When CdGe2Yb2 (#127) is calculated with r²SCAN, the elastic tensor component C11 is 94.3 GPa, the elastic tensor component C12 is 44.5 GPa, the elastic tensor component C13 is 47.0 GPa, the elastic tensor component C33 is 95.0 GPa, the elastic tensor component C44 is 57.2 GPa and the elastic tensor component C66 is 50.1 GPa.
We ran r²SCAN on La2NiRh2ScSn3 (#38) and found that its occupation n_5d per La atom is 2.3, its barycentre of the filled part of the La 5d band referenced to the Fermi energy is -2.40 eV, its occupation n_4f per La atom is 0.2, its barycentre of the filled part of the La 4f band referenced to the Fermi energy is -1.63 eV, its occupation n_3d per Sc atom is 1.7 and its barycentre of the filled part of the Sc 3d band referenced to the Fermi energy is -1.93 eV.
When AlV4Zn (#123) is calculated with r²SCAN, the avg. Bader charge (V) is 0.24 e, the avg. Bader charge (Zn) is -0.77 e and the avg. Bader charge (Al) is -0.19 e.
When IrNiPtTi (#47) is calculated with r²SCAN, the ħω_p is 3.85 eV, the root-mean-square Fermi velocity is 4.79 ×10⁵ m/s, the product of resistivity and mean free path is 17.1 ×10⁻¹⁶ Ω m², the plasma frequency along the direction where it is lowest is 3.22 eV, the maximum plasma frequency is 4.44 eV and the ρλ product along the best axis is 13.4 ×10⁻¹⁶ Ω m².
We ran r2SCAN+rVV10 shifted to the HSE06 gap on rhenium tetrabromide (#12) and found that its calculated E_onset − E_g is 0.16 eV, its lowest photon energy with direct absorption coefficient α_dir ≥ 10 μm⁻¹ is 2.04 eV, its α at 589 nm (direct transitions only) is 23 per μm and its η_max of an ideal 0.5 μm thick solar cell (direct transitions only) is 24.0 %.
We ran r²SCAN on half-Heusler lithium zinc phosphide and found that its compression modulus is 70 GPa.
When AsTaZr (#139) is calculated with r²SCAN, the closest Ta–Ta contact distance is 2.76 angstrom and the Zr–As nearest-neighbor distance is 2.77 angstrom.
We ran r²SCAN on ScSe2 (#12) and found that its elastic tensor component C44 is 32.9 GPa, its elastic tensor component C55 is 41.8 GPa, its elastic tensor component C66 is 32.6 GPa, its elastic tensor component C15 is -22.6 GPa, its elastic tensor component C25 is 0.4 GPa and its elastic tensor component C35 is -0.7 GPa.